Calculated properties

At the transition-state theory on rev-vdW-DF2//r²SCAN+rVV10 (no better than guessing on published processes) level, the initial uptake of (cyclopentadienyl)tris(dimethylamido)hafnium after the inhibitor hexanethiol (100 Pa; a layer with a one-molecule gap in each cell wherever it stays) on clean Cu(111) vs. amorphous SiO2 with 4.1 OH/nm² (p_precursor = 10 Pa) (remark: this method missed its lab check on sticking probabilities; first steps on ideal surfaces, not a film's selectivity; one patch of a glass that a learned potential made; the slab has a lower form; this approach missed its lab check on selectivity; uptake on Cu(111) is rough) shows a base-10 logarithm of the uptake rate on Cu(111) relative to SiO2 at 150 °C of -46.0 and a base-10 logarithm of the uptake rate on Cu(111) relative to SiO2 at 250 °C of -38.5.